Calculated properties

We ran r2SCAN+U and HSE06 on Cr2MnGeSe6 (space group R3) and found that its largest shear thickness coupling k2 is 1.1 %, its largest clamped film e31f is 0.38 C/m² and its largest harvesting figure is 0.8 GPa.

When BaI2O6 (space group C2/c) (at 300 K) is calculated with DFT-r2SCAN, the lattice thermal conductivity (a) is 1.4 W/(m K), the lattice thermal conductivity (b) is 0.78 W/(m K) and the lattice thermal conductivity (c) is 1.5 W/(m K).

When electrons in AgCuIn2S4 (space group I-42m) is calculated with r2SCAN+SOC (remark: The undoped crystal's own electrons and holes change the coefficient by 10 μV/K or more up to 10¹⁸ per cm³ at 600 K and up to 10¹⁹ at 900 K, and the second set's often at heavier doping and lower temperature too. Those values hang on the gap, and on giving electrons and holes the same relaxation time. r2SCAN usually makes a gap too narrow. HSE06 gives these bands a gap of 1.09 eV), the Seebeck coefficient at 600 K (doping 1e+18 per cm³) is -213 μV/K, the Seebeck coefficient at 600 K (doping 1e+19 per cm³) is -135 μV/K and the Seebeck coefficient at 600 K (doping 1e+20 per cm³) is -52 μV/K.

We ran DFT-r2SCAN on SrCa2Te3O9 (space group P21) (remark: signs depend on the cell's orientation) and found that its second-harmonic coefficient (d22) is 1.49 pm/V, its second-harmonic coefficient (d23) is 1.30 pm/V, its second-harmonic coefficient (d16) is -0.30 pm/V and its second-harmonic coefficient (d14) is -0.29 pm/V.